DFT results

CuIrWMo (F222, orthorhombic)
functional: HISS
density of states within about 0.4 eV of the Fermi level: 0.607 states/eV per atom
highest zone-centre vibration of the computed cell: 248.6 cm⁻¹
energy of mixing from W2IrCu and Mo2IrCu in the I4/mmm structure: -13.11 meV/atom

Ag2Cu (Fmmm, orthorhombic)
functional: DFT-HSE06
remark: doubtful: the cells may differ in a second way, such as a distortion that only some of them made, so their differences needn't come from the stated change
density of states within about 0.4 eV of the Fermi level: 0.231 states/eV per atom

Ta4Nb2Mo3W3 (I4/mmm)
functional: DFT (LDA)
density of states within about 0.4 eV of the Fermi level: 0.730 states/eV per atom

ReNb2ZrS8 (P3m1, trigonal)
functional: DFT-r2SCAN
density of states within about 0.4 eV of the Fermi level: 0.431 states/eV per atom
spin polarisation near the Fermi level: -19.54 %
largest spin moment on one atom: 0.478 μB

ZrHf5Mg3 (Cm, monoclinic)
functional: DFT-r2SCAN
density of states within about 0.4 eV of the Fermi level: 0.605 states/eV per atom
shear modulus (Hill average): 53.37 GPa
Young's modulus (Hill average): 130.9 GPa
highest zone-centre vibration of the computed cell: 247.7 cm⁻¹
energy of mixing from MgZr2 and MgHf2 in the R-3m structure: 1.380 meV/atom
Poisson's ratio (Hill average): 0.226

lithium auride (LiAu) (P4/nmm, tetragonal), (2,2) superlattice
functional: SCAN
density of states within about 0.4 eV of the Fermi level: 0.166 states/eV per atom

PtTa5 (P2/m, monoclinic)
functional: DFT (LDA)
density of states within about 0.4 eV of the Fermi level: 0.848 states/eV per atom

AlIn3PAs3 (Cm)
functional: DFT-r2SCAN
density of states within about 0.4 eV of the Fermi level: 0.436 states/eV per atom
highest zone-centre vibration of the computed cell: 238.6 cm⁻¹
energy of mixing from In4PAs3 and Al4PAs3 in the C2/m structure: 16.78 meV/atom